When Sr2NaAuO4 (strontium sodium gold oxide) [P4/mmm, no. 123] is calculated with PBEsol, the wavenumber of the lowest-lying optical phonon at the Brillouin zone centre (negative if imaginary) is 62.02 1/cm.
When CsGeO [I4/mmm, no. 139] is calculated with PBEsol, the formation energy from the elements is -0.87 eV/atom.